{"formula": "Ba2LaBiO6", "sg": "Pn-3", "xc": "r²SCAN", "remark": "has imaginary modes", "most imaginary phonon frequency [cm-1]": -71, "highest phonon frequency [cm-1]": 660}